First-principles data

diamond (carbon), Ga at a substitutional site, charge +1, spin 1, about C3v symmetry, nucleus: C with 4 C at 1.53 to 1.54 Å, 3.73 Å from the atom with the most spin, mean of 6 alike by r²SCAN on HSE06 geometries (remark: probably depends on the cell's size; in a test radical the isotropic part was over 25% off the all-electron value) → isotropic ¹³C hyperfine coupling a 1.42 MHz, axial ¹³C hyperfine coupling b (A∥ = a + 2b) 0.95 MHz
4H-SiC in P63mc, Sc on Si's site next to interstitial C, 4H polytype, charge 0, spin 1/2, on the quasi-cubic site of Si, about Cs symmetry, nucleus: C with 4 Si at 1.86 to 1.91 Å, 3.49 Å from the atom with the most spin by HSE06 → isotropic ¹³C hyperfine coupling a 7.32 MHz, axial ¹³C hyperfine coupling b (A∥ = a + 2b) 1.80 MHz, net spin on the atom (in its Voronoi cell) 0.015 electrons, net s spin on the atom (in its PAW sphere) 0.001 electrons, net p spin on the atom (in its PAW sphere) 0.008 electrons